Calculated properties

Formula & Symmetry & Theory & Result \\
\hline
Al$_{3}$Au$_{2}$Hf$_{2}$RhZr & #38 & DFT-r2SCAN & electrons per atom (filled shells, Au 5d) 9.4; band centre from the Fermi level (filled shells, Au 5d) -5.77 eV; electrons per atom (filled shells, Al 3p) 2.5; band centre from the Fermi level (filled shells, Al 3p) -3.20 eV \\
In$_{6}$Zr$_{5}$ & #71 & DFT-r2SCAN & states at the Fermi level 0.53 per eV per atom \\